Computed values

Compound  Space group  Case  Theory  Remark  Result
non-crystalline HfO₂  -  one Ar atom, most favorable site in one cell, center to nearest glass atom 2.48 Å before insertion, shortest contact after insertion 2.66 Å for Ar–O  r²SCAN+rVV10  not checked against measurements; a learned potential made the glass  E_sol (vs. free gas, < 0 if bound) 0.77 eV; zero-point correction to the dissolution energy 0.03 eV
Ti solute at the Σ7(321)[-111] STGB of fcc Ir  -  A = 0.83 nm² per solute  DFT (PBEsol)  only its sign in r2SCAN was checked against measurements  solute-induced change in the work of separation per solute atom in the Rice-Wang model, lowest-energy site on either fracture surface (negative = embrittling) -0.33 eV
indium gallium zinc oxide (InGaZnO₄)  P2/m  magnesium–hydrogen defect pair (Mg_Zn–Hᵢ), Ga and Zn ordered in rows, charge +1, C1 symmetry, atom: the defect's H, with 1 O as neighbours  r2SCAN meta-GGA  -  H···A distance (A = nearest acceptor faced by O–H, here O) 2.09 Å; R(O···O) to the nearest acceptor faced by the O–H group 2.78 Å; ∠O–H···O (nearest acceptor faced by O–H) 127 °
amorphous In-Zn mixed oxide with a molar In-to-Zn ratio of 2:1  -  O atom (neighbours Zn at 1.95 Å (which has 4 O), In at 2.15 Å (6 O), In at 2.22 Å (4 O), In at 2.23 Å (6 O); 3.39 Å from the defect) at an O vacancy (charge +1; the missing O was bonded to 4 In; nearest metals In at 2.0 Å, In at 2.3 Å, In at 2.4 Å, In at 2.8 Å and Zn at 3.7 Å)  LAK on r²SCAN geometries  a learned potential made the glass; the structure isn't a minimum in HSE06; it may ionize in a larger cell; this form is never the stable one in HSE06  atomic s spin population ρs in the PAW sphere 0.004 electrons; p spin population ρp inside the atom's PAW sphere 0.041 electrons
A-type La₂O₃  -  hydrogen–oxygen defect pair (Hᵢ–Oᵢ), charge -1, on the O site with 6 La at 2.73 Å, atom: O with 1 H at 1.19 Å, 3 La at 2.28 to 2.36 Å and 2 O at 2.33 to 2.55 Å, part of the defect  PBEsol ΔSCF on r²SCAN geometries  such values missed their lab check  ΔEB(O 1s) relative to the perfect-crystal O site average 0.11 eV
the reaction CH2C(C)C* → CHC(C)C* + H* on Ru(10-15)  -  -  harmonic transition-state theory on r²SCAN+rVV10//rev-vdW-DF2  the same calculation in rev-vdW-DF2 missed its lab check on barriers  log10 k_fwd (s⁻¹) at 200 °C 3.1; log10 k_fwd (s⁻¹) at 300 °C 4.9; log10 k_fwd (s⁻¹) at 400 °C 6.1; log10(k_rev/s⁻¹) at 300 °C, per site at unit coverages 8.6
rutile GeO₂  P4₂/mnm  fluorine–vacancy defect pair (F_O–V_Ge), charge -2, spin 1/2, about Cs symmetry, nucleus: Ge with 6 O at 1.75 to 1.98 Å, 4.32 Å from the atom with the most spin  HSE06 hybrid DFT  -  CQ(⁷³Ge) 25.2 MHz; η_EFG 0.73; atomic spin population (Voronoi partitioning) -0.001 electrons
HfI₄ adsorbed at the a-SiO₂ surface with an F density of 4.1 per nm²  -  molecular adsorption, coverage 0.69 nm⁻²  RPBE-D3//r²SCAN+rVV10  not checked against measurements; one small patch, and a learned potential made the glass; the surface is metastable, as it has a lower form  ΔE_ads (negative means binding) -0.55 eV
zinc-blende InP  -  oxygen–hydrogen defect pair (O_P–Hᵢ), most favourable atomic arrangement for each defect charge  r2SCAN meta-GGA  -  ΔV_rel (q = +2, EF = EV) 11.6 Å^3; charge-state +2 relaxation volume, Fermi level pinned to the conduction band edge 39.0 Å^3; biaxial strain coefficient of the defect formation energy ((001) plane, tensile positive), lowest value over all orientations, charge state +2, Fermi energy at the valence-band edge -61 meV/%; largest (most positive) strain derivative of the formation energy among defect orientations, (001) biaxial tension, charge state +2, Fermi level at the valence band maximum -14 meV/%; strain derivative of the defect formation energy for uniaxial stress along [110] (tensile strain positive), charge state +2, EF at the VBM, minimum over defect orientations -36 meV/%; maximum strain derivative of the defect formation energy over orientations, uniaxial tension along [110], charge state +2, Fermi level at the VBM 15 meV/%
bixbyite In₂O₃  Ia-3  bismuth incorporated on the indium sublattice (Bi_In), indium site having 6 oxygen neighbours, mean distance 2.19 Å, excess of spin-up over spin-down worth 0 μB at charge +2 and 1 μB at charge +1, charge +2 relaxed to a metastable form  HISS  from an extrapolated curve; such values missed their lab check  Franck–Condon energy EFC in final charge state +1, from the ground-state geometry of initial charge state +2 1.12 eV; dimensionless Huang–Rhys coupling constant S for the defect relaxing in charge state +1 from its charge +2 geometry 21
diamond cubic Si  -  carbon–vacancy defect pair (C_Si–V_Si), charge -1, spin 1/2, about Cs symmetry, nucleus: Si with 4 Si at 2.35 to 2.36 Å, 3.81 Å from the atom with the most spin, mean of 2 alike  HSE06 hybrid DFT  -  atomic spin population (Voronoi partitioning) 0.037 electrons; s contribution to the site's PAW-sphere spin magnetisation 0.004 electrons; p contribution to the site's PAW-sphere spin magnetisation 0.013 electrons; atomic d spin population ρd (PAW sphere) 0.001 electrons
amorphous Ga-Zn mixed oxide with a molar Ga-to-Zn ratio of 1:1  -  Zn atom (neighbours O at 1.93, 1.94, 1.96 and 2.33 Å; nearest metal Zn at 2.89 Å; 2.58 Å from the defect) at interstitial H (charge +1; as a hydroxyl; nearest metals Ga at 2.4 Å, Ga at 2.6 Å, Zn at 2.6 Å, Zn at 2.6 Å and Zn at 2.6 Å)  HSE06 ΔSCF on r²SCAN geometries  not checked against measurements; a learned potential made the glass; includes a lasting rearrangement of the glass; without the cell's charged background, about 0.2 eV higher per unit of positive charge  Zn 2p core-level binding energy shift relative to the Zn average in the defect-free film 0.83 eV
parallel heterobilayer of PtS₂ on HfS₂ with AbC BcA stacking  -  stacking notation starts at the bottom, capitals mark anions, common in-plane lattice imposed on the layers  HSE06-D3(BJ) on r²SCAN+rVV10 geometries  not checked against measurements; sensitive to the layer spacing, which this method didn't relax  interlayer sliding energy measured from the AbC AbC registry 36.26 meV per unit cell
β-Si3N4(0001) with 6.0 NH2 and 6.0 NH per nm²  -  F atom (in C5HF6O2, which has no bond to the surface; bonded to C; one of 6 alike) of reacted hexafluoroacetylacetone (enol) (split into C5HF6O2 (with no bond to the surface) and H (on N)), coverage 0.67 per nm²  r²SCAN ΔSCF on r²SCAN+rVV10 geometries  not checked against measurements; other products may be lower  F 1s binding energy shift relative to F bonded to C in gas-phase hexafluoroacetylacetone (1.35 Å from its heavy neighbor) -2.40 eV; initial-state part of the F 1s shift (relative to F bonded to C in gaseous Hhfac, 1.35 Å from its heavy neighbour) -1.69 eV; final-state (screening) part of the F 1s shift (relative to F bonded to C in gaseous Hhfac, 1.35 Å from its heavy neighbour) -0.71 eV
gas-phase dissociation ZrCl4(thf) → ZrCl4 + THF  -  thf: tetrahydrofuran  r²SCAN-D4//ωB97X-D3(BJ)  not checked against measurements  BDE at 0 K 0.89 eV
H₃O⁺-mediated Si–O bond hydrolysis in SiF₃–OSi(OSiH₃)₃ (SiO₂ cluster model) in aqueous solution  -  3 extra explicit H2O, [etchant] = 1 M, associative pathway  ωB97M-V/SMD//B3LYP-D4  this method missed its lab check; probably too high, as the hydronium must stay beside the bond  ΔG‡ at 25 °C (maximum rise in G from the reactants or any prior minimum) 64.0 kJ mol⁻¹; lg(k/s⁻¹) per bond from Eyring theory at 25 °C and c(etchant) = 1 mol/L 1.6; common logarithm of the per-bond second-order rate constant k2 in L mol⁻¹ s⁻¹ (Eyring theory, 25 °C, infinite dilution) 1.6
ZrCl₄ adsorbed on hydroxylated β-Ga₂O₃(010) with 5.8 terminal OH and 5.8 bridging OH per nm²  -  molecular adsorption, coverage 0.73 nm⁻²  r²SCAN+rVV10  partly dissociated, with a bond stretched by over 18%; at best metastable, as a reacted form is lower in r2SCAN+rVV10  total Bader charge summed over the adsorbate atoms, net of nuclear charge -0.05 e; shift in the local vacuum level above the surface upon adsorption 1.15 eV
the reaction CNH* → NH* + C* on W(110)  -  -  harmonic transition-state theory on optB88-vdW//rev-vdW-DF2  the same calculation in rev-vdW-DF2 missed its lab check on barriers  log10 k_fwd (s⁻¹) at 200 °C 4.1; log10 k_fwd (s⁻¹) at 300 °C 5.7; log10 k_fwd (s⁻¹) at 400 °C 6.8; log10(k_rev/s⁻¹) at 300 °C, per site at unit coverages -5.4
the gas-phase dissociative electron attachment e⁻ + MoOCl(OMe) → MoO(OMe)⁻ + Cl  -  -  B2GP-PLYP-D3(BJ)//ωB97X-D3(BJ)  not checked against measurements  0 K thermochemical limit for the reaction 3.41 eV
HCl adsorbed on the Si-terminated (111) face of C54-type TiSi₂ after preadsorption of 10.3 Cl atoms per nm²  -  slab cell with a surface area of 1.36 nm²  r²SCAN+rVV10//rev-vdW-DF2  the same calculation in rev-vdW-DF2 missed its lab check on clean surfaces; the surface itself rearranges; the layer rearranges into a lower form than its reference; an adsorbed state may be short-lived; the layer has a lower arrangement that the search missed; may include a further rebuilding of the surface  binding energy to the surface (negative if bound) -0.22 eV; ΔE_ads relative to the clean surface (positive = weaker adsorption) 0.01 eV
originally adsorbate-free NiSi(010) (space group setting Pnma, shortest cell edge b) after an uptake of 7.1 I atoms/nm²  -  reaction I(g) → I(surface), 1.13 nm² slab cell  rev-vdW-DF2//r²SCAN+rVV10  not checked against measurements; a rebuilt layer, which a real surface needn't reach; the starting surface has a lower form  avg. reaction energy, zero to current coverage -2.55 eV
FeAl6  Cmcm  r2SCAN structure, axes b < a < c  HSE06 + Boltzmann transport with a constant mean free path  the same calculation in r2SCAN missed its lab check; so anisotropic that a polycrystal's value can lie far from the mean  effective carrier density derived from the magnitude of the averaged Hall coefficient at 295 K 2.73 ×10²² cm⁻³; Hall mobility per nm of mean free path at 295 K 1.05 cm² V⁻¹ s⁻¹
SiH₃F adsorbed on RhSi(011) (MnP type, b < a < c setting) with Si termination  -  -  detailed balance with unit sticking on r²SCAN+rVV10//rev-vdW-DF2  the same calculation in rev-vdW-DF2 missed its lab check on binding energies; some starts fell apart, so it may be short-lived  log10(k_des/s⁻¹) at 200 °C 7.4; log10(k_des/s⁻¹) at 300 °C 9.0; log10(k_des/s⁻¹) at 400 °C 10.0
the gas-phase dissociative ionization e⁻ + CF → C⁺ + F + 2 e⁻  -  -  B2GP-PLYP-D3(BJ)//ωB97X-D3(BJ)  not checked against measurements  0 K thermochemical limit for the reaction 16.91 eV
dissociative electron attachment to gas-phase MnBr(CO)₃ producing MnBr(CO)₂⁻ and CO  -  -  r²SCAN-D4//ωB97X-D3(BJ)  not checked against measurements; the double hybrid and the other functionals disagree; a ground state's spin is unsure  0 K thermochemical limit for the reaction -0.44 eV
Si₀.₅Ge₀.₅(100)-2×1 capped with one F per dimer atom  -  etch step (*Ge)(*Si)SiF2 + F(g) → (*Ge)SiF3 + *Si• (F• breaking the Si-Si back bond; once the site has reacted with 1 F2), starting site geometry: one Si bound to F (1.59 Å), F (1.59 Å), Si (2.34 Å) and Ge (2.38 Å), cell area: 1.22 nm²  RPBE//r²SCAN+rVV10  not checked against measurements; one random arrangement of the alloy; the path was followed in a higher electronic state  energy change from the separated reactants to the product -3.65 eV
AuCu3-type In₃Y  Pm-3m  J ⟂ [10-1] within the (111) surface plane, single crystal, Fuchs-Sondheimer-type diffuse surfaces with p = 0  r²SCAN + a Boltzmann size-effect model  not checked against measurements; its bulk resistivity comes from a calculation that missed its lab check  electrical resistivity as a 5 nm thin film at 295 K 22.5 μΩ·cm; electrical resistivity as a 10 nm thin film at 295 K 18.2 μΩ·cm; electrical resistivity as a 20 nm thin film at 295 K 15.7 μΩ·cm
gas-phase dissociative ionization e⁻ + Mg(NMe2) → Mg⁺ + NMe2 + 2 e⁻  -  -  B2GP-PLYP-D3(BJ)//ωB97X-D3(BJ)  not checked against measurements  0 K thermochemical limit for the reaction 8.85 eV
GaMe3 adsorbed on bare TiN(111), ending in Ti  -  coverage 1.08 per nm², intact  r²SCAN+rVV10  this method missed its lab check; the slab's magnetism is unchecked; the slab's magnetism is probably much exaggerated; at best metastable, as a reacted form is lower in r2SCAN+rVV10  ΔE_ads (negative means binding) -2.29 eV
CC(O)CHC(C)O adsorbate on Rh(211)  -  -  r²SCAN+rVV10//rev-vdW-DF2  the same calculation in rev-vdW-DF2 missed its lab check; the slab's lower magnetic state isn't used  formation energy w.r.t. CH₄(g) + H₂O(g) + H₂(g) 6.28 eV
a-InGaZnO (In:Ga:Zn = 1:1:2)  -  H atom (of a hydroxyl; nearest O at 0.981 and 1.88 Å; its O has In at 2.12 Å (which has 5 O), In at 2.17 Å (5 O)) at interstitial H (charge -1; as a hydroxyl; nearest metals In at 2.5 Å, In at 2.6 Å, In at 2.8 Å, Zn at 2.8 Å and Ga at 3.0 Å)  r2SCAN meta-GGA  such values missed their lab check, which had only other elements; a learned potential made the glass; metals trap two of the electrons, and in HSE06 such forms are almost never as stable as charge +1; includes a lasting rearrangement of the glass  ²H QCC (C_Q) 0.244 MHz; quadrupolar asymmetry 0.06
tetragonal OSn  -  zinc in an interstitial position (Znᵢ)  HSE06 + a hydrogenic model with r²SCAN's band mass  an unsure finite-size correction; a lower state may be missing; this method missed its lab check  E(2+/1+) - E_VBM 0.30 eV; E_CBM - E(2+/1+) 0.04 eV; E(1+/0) - E_VBM 0.33 eV; E_CBM - E(1+/0) 0.01 eV